DFT results

Fe-Co-Al compound Fe2CoAl (P4/mmm, tetragonal), [110]–[001] shear strain: +4.5%; LAK; density of states N(E) averaged over approximately EF ± 0.2 eV: 0.753 states/eV per atom; Fermi-surface average of vF: 3.015 10⁵ m/s; spin polarization ratio near the Fermi energy: -63.31 %; largest atomic spin magnetic moment: 2.627 μB
WC-type NbN (P-6m2, hexagonal); r2SCAN; density of states N(E) averaged over approximately EF ± 0.2 eV: 0.084 states/eV per atom; E − E(I41md): -34.55 meV atom⁻¹
Ni-Au-Sn compound NiAuSn8 (C222, orthorhombic), +1.5% [001] uniaxial strain; r2SCAN; density of states N(E) averaged over approximately EF ± 0.2 eV: 0.388 states/eV per atom
Ta2WMo2 (Fmmm), +0.8% uniaxial strain along [001]; SCAN; density of states N(E) averaged over approximately EF ± 0.2 eV: 0.527 states/eV per atom